Simulation summary

rhombohedral yttrium bromide (YBr3) (R-3, rhombohedral), positive charge carriers (holes) by r2SCAN + SOC → thermopower at 300 K for a doping level of 1e+18 cm⁻³ 551 μV/K, thermopower at 300 K for a doping level of 1e+19 cm⁻³ 355 μV/K, thermopower at 300 K for a doping level of 1e+20 cm⁻³ 173 μV/K, thermopower at 300 K for a doping level of 1e+21 cm⁻³ 62 μV/K
monoclinic USr2Rb3O6 (C2/m, monoclinic), at a temperature of 600 K by r2SCAN+U → third-order anharmonic force in classically sampled thermal configurations as a percent of the harmonic force 26, four-phonon percentage of the total scattering rate of heat-carrying phonons 18, coherences' conductivity κC as a percentage of total lattice thermal conductivity 20